otherwise H-terminated Si(110), gain peak (mostly the antisymmetric C-H stretch of CH3 bonded to Si) in the infrared difference spectrum (after less before, reacting groups only, field normal to the surface, 20 cm-1 line width) of the step SiH3CH3(g) → SiH2CH3* + H* (at two bonded surface atoms (bare Ge and bare Ge)), 1.3 nm² surface cell; r²SCAN+rVV10 (remark: the product may have lower forms); harmonic wavenumber 3101 cm-1